Calculated properties

PBEsol predicts that Ni₂Cu₄SnSb₇ (space group Pm, No. 6) has an avg. distance from Sn to its 6 NNs of 2.854 Å and an avg. distance from Sb to its 6 NNs of 2.779 Å.